CaGe₂IrMn in No. 119, (1 0 0) facet, thickness t = 8.0 Å by PBEsol => electronic density of states near the Fermi level (within about 0.2 eV) 0.508 states/eV per atom, spin polarisation near the Fermi level 6.13 %, highest spin moment of any atom 3.189 μB
ZrAuZn2 in Fm-3m, (110) surface, 6.7 Å film by r²SCAN => electronic density of states near the Fermi level (within about 0.2 eV) 0.548 states/eV per atom
niobium metal, (111) film, about 11 Å thick, with tungsten in place of the outermost niobium by LDA => electronic density of states near the Fermi level (within about 0.2 eV) 1.258 states/eV per atom
ZrIn2 in I41/amd, (001) surface, 6.8 Å film by LDA (remark: doubtful) => electronic density of states near the Fermi level (within about 0.2 eV) 0.528 states/eV per atom